As measured, InN (P63mc) has an electron affinity of 5.8 eV (approximate value). According to HSEsol, the (11-20) face of w-indium(III) nitride (3.6 Å thick film) has an electron affinity (EA) of 4.23 eV.